Calculated properties

harmonic transition-state theory on optB88-vdW//rev-vdW-DF2 gives the reaction Ru(PhEt)(chd)* → Ru(chd)* + PhEt* on Ru(0001) precovered with 7.5 CO per nm² (1.59 nm² cell, PhEt: ethylbenzene, chd: 1,3-cyclohexadiene) (remark: the same calculation in rev-vdW-DF2 missed its lab check on clean surfaces' barriers; any barrier to entering the layer is left out; DFT didn't follow the whole path; the saddle is mainly another motion than the bond's breaking; may be too fast, as any rise to the separated fragments isn't counted) a log10 of the reaction probability per collision from the gas (300 °C, if the layer doesn't block it) of -1.3.